First-principles data

PET-OMat-S (machine-learned potential) run on Pt4La3Ge4 (Immm), neutral native Ge interstitial (Ge_i), 33-atom cell, from the pure elements finished: formation energy = 1.57 eV
GGA-PBEsol run on Pd2PtMg (P4/mmm), Zn substituting for Pd (Zn_Pd), 1 in 16 finished: density of states within about 0.4 eV of the Fermi level = 0.760 states/eV per atom
MACE-MPA-0 (machine-learned potential) run on RhPt3In (Cmcm) (remark: without LO-TO splitting) finished: highest zone-center phonon frequency = 178 cm⁻¹
r²SCAN run on 3R-InAgO2, Re substituting for Ag (Re_Ag), 1 in 7 (remark: doubtful: differences from other cells or methods may come from unequal k-meshes, smearings or other settings) finished: largest spin moment on one atom = 2.281 μB